Computed values

With PBEsol, we obtain for YMnAlS4 (space group Imma) (remark: not the ground state; doubtful: the moment doesn't fit the electron count, so bands are partly filled on this k-mesh) a density of states within about 0.4 eV of the Fermi level of 0.174 states/eV per atom, a spin polarisation near the Fermi level of 60.57 % and a largest spin moment on one atom of 4.244 μB. Calculations on lutetium replacing lanthanum (LuLa) in tetragonal LaRuFeP2 (space group I-4m2) (1 in every 5 substituted) with HSE06 yield a density of states within about 0.4 eV of the Fermi level of 0.293 states/eV per atom. Calculations on monoclinic HfTa2WC4 (space group Cm) with PBEsol yield a density of states within about 0.4 eV of the Fermi level of 0.316 states/eV per atom, a shear modulus (Hill average) of 221.6 GPa, a Young's modulus (Hill average) of 543.5 GPa, a highest zone-centre vibration of the computed cell of 695.7 cm⁻¹, a Poisson's ratio (Hill average) of 0.226 and a longitudinal speed of sound in a polycrystal of 6.558 km/s. Calculations on a neutral zirconium antisite on the nickel site (ZrNi) (site 2 of 4) in trigonal ZrNi8Zn3 (space group P3m1) (calculated in a cell of 36 atoms) with LDA yield a density of states within about 0.4 eV of the Fermi level of 0.871 states/eV per atom. Calculations on manganese replacing copper (MnCu) in tetragonal CoCuSn4 (space group P4/mmm) (1 in every 4 substituted) with r2SCAN (remark: doubtful) yield a density of states within about 0.4 eV of the Fermi level of 0.417 states/eV per atom, a spin polarisation near the Fermi level of -3.02 %, a net spin moment of the cell of 0.863 μB and a largest spin moment on one atom of 3.449 μB. With vdW-DF-C09, we obtain for a neutral iridium vacancy defect (VIr) (site 1 of 2) in tetragonal ZrTaIr6 (space group P4/mmm) (calculated in a cell of 32 atoms) a density of states within about 0.4 eV of the Fermi level of 0.649 states/eV per atom. With PBEsol, we obtain for SrLaRu2Si2 (space group P4mm) a density of states within about 0.4 eV of the Fermi level of 0.635 states/eV per atom. With PBEsol, we obtain for Ni2AuCuPb4 (space group P2/m) a density of states within about 0.4 eV of the Fermi level of 0.536 states/eV per atom.